When ordered Si$_{0.375}$Ge$_{0.625}$ in P$\bar{4}$3m, no. 215 is calculated with DFT-LDA (remark: doubtful: it includes the strain energy of another functional's geometry), the mixing energy relative to Ge and Si in the Fd$\bar{3}$m structure is 15.95 meV per atom.